DFT results

formula	space group	case	functional	remark	result
Ta3Ni20B6	No. 225	dilute limit of Al doping	r2SCAN meta-GGA	it replaces Ta	dissolution enthalpy under solute-saturated conditions 0.17 eV; relaxation volume ΔV_rel -3.6 Å³ per solute atom
ZnSnSbAs	No. 9	substitutional Pr impurity at the Zn site, in the growth environment that most promotes this defect	r2SCAN+rVV10 with HSE06 band edges	-	formation energy with the Fermi level at midgap 2.42 eV
GdxY1−xAlO3 (x = 0.125)	No. 62	random solid solution	r2SCAN meta-GGA	-	enthalpy of formation -3.6 eV per atom
K5AuP2	No. 194	excess electron self-trapped as a small polaron	r2SCAN+rVV10	no self-trapped carrier was found	energy gain of the trapped state over the delocalized state 0.00 eV
ZnO2	Pa-3	N on O's site	r2SCAN with HSE06 band edges	-	N_unpaired (q = +1) 0.00; N_unpaired (q = 0) 1; N_unpaired (q = -1) 0.00
CaFeO3	P21/c	(10-1) surface, ending in 2 O over O	r2SCAN meta-GGA	-	perpendicular relaxation of the outermost oxygen atoms away from the slab's central plane -0.19 angstrom
AlTaO4	No. 12	native Ta interstitial	r2SCAN with HSE06 band edges	-	N_unpaired (q = -1) 0.00
Ta2NiS4	P-3m1	-	r2SCAN+rVV10	-	E_exf 25.1 meV Å⁻²; exfoliation energy E_exf 35 meV atom⁻¹; density of states D(EF) of the free-standing layer 0.18 per eV per atom; work function of the layer 5.75 eV; monolayer thickness excluding van der Waals radii 9.02 angstrom
Bi2O2(SO4)	No. 15	native O interstitial	DD-RSH-CAM	-	(+2/0) level relative to the valence band maximum 0.86 eV; (+2/0) level's depth below the conduction band minimum 3.94 eV; (0/-2) level relative to the valence band maximum 2.32 eV; (0/-2) level's depth below the conduction band minimum 2.48 eV
Er5Au2Sb	I4/mcm	(110) surface, ending in half a plane of Er over Au	r2SCAN meta-GGA	-	work function Φ 3.5 eV
C	Fd-3m	As on C's site next to Sn on C's site	HSE06 hybrid DFT	As_C–Sn_C(0) may not be converged	binding energy Eb for As_C (q = 0) + Sn_C (q = 0) ⇌ (As_C–Sn_C) (q = 0) (isolated defects minus complex) -2.34 eV
BaSbO2Cl	No. 63	Ba-on-Sb antisite defect	r2SCAN with HSE06 band edges	further charges may be stable	(0/-1) level relative to the valence band maximum 1.33 eV; (0/-1) level's depth below the conduction band minimum 2.65 eV
Mn2TaS6(10-1) slab	No. 12	outermost layer 2 S, subsurface 4 S	r2SCAN+rVV10	-	work function Φ 5.5 eV
ordered ZnSnSb0.5P1.5(100) slab	No. 5	outermost layer half a plane of SbP, subsurface Sn, from the bulk band edges	r2SCAN+rVV10	-	CBM depth below vacuum 4.3 eV
Cd2(SO4)(OH)2	No. 15	substitutional C impurity at the O site, 8f site, fractional coordinates 0.11, 0.42, 0.41	r2SCAN with HSE06 band edges	-	N_unpaired (q = +2) 0.00; N_unpaired (q = +1) 1; N_unpaired (q = 0) 0.00; N_unpaired (q = -1) 1; N_unpaired (q = -2) 0.00
Na3Sn2ClF6	No. 167	substitutional O impurity at the F site, in the growth environment that most promotes this defect	r2SCAN with HSE06 band edges	further charges may be stable	formation energy with the Fermi level at midgap 1.72 eV